HfTiNbN₃ (space group I4mm) (+1% uniaxial strain along [110]) was studied in rev-vdW-DF2, where its average DOS within approximately ±0.2 eV of the Fermi level equals 0.365 states/eV per atom, its elastic strain energy equals 1.818 meV/atom and its uniaxial normal stress (compression negative) equals 5.612 GPa.

Within vdW-DF-C09, moncheite (PtTe₂) is found to have an average DOS within approximately ±0.2 eV of the Fermi level of 0.435 states/eV per atom, an average Fermi velocity of 5.830 10⁵ m/s, an isotropic shear modulus μ (Hill approximation) of 30.05 GPa, a Young's modulus (Voigt–Reuss–Hill average) of 77.46 GPa, a C11 of 144.1 GPa and a C12 of 52.26 GPa.